| formula | symmetry | theory | power reflection coefficient at 589 nm [%] | 589 nm refractive index | extinction coefficient at 589 nm | 193 nm refractive index | extinction coefficient at 193 nm |
|---|---|---|---|---|---|---|---|
| AuPd3W | Cm | r²SCAN | 61.65 | 5.101 | 3.998 | 1.128 | 1.821 |